compound  system  method  remark  solution energy (taking up bixbyite Gd2O3 and giving off monoclinic ZrO2) [eV per Gd]  change on doping in the vacuum-level step (face near the dopants minus far face) [eV]
substrate-free ZrO₂ film 6 cation layers thick, cut parallel to the (001) plane of the monoclinic P21/c crystal  2×1 cell, bare, 2 Gd on Zr sites and 1 O vacancy per 54 Å² cell, dopants in the outermost cation layer  r2SCAN on r2SCAN+rVV10 geometries  not checked against measurements  -0.072  -1.23